{"compound": "SrCa₂Pd₂", "space_group": "P4/mbm, No. 127", "system": "substitutional Ni on the Pd site, 1 out of 12", "method": "HSE06", "substitution energy [eV]": 1.72}
{"compound": "Y₂ZnAl", "space_group": "Fm3̄m, No. 225", "system": "neutral Al vacancy, 32-site supercell", "method": "r²SCAN", "density of states within about 0.4 eV of the Fermi level [states/eV per atom]": 0.695}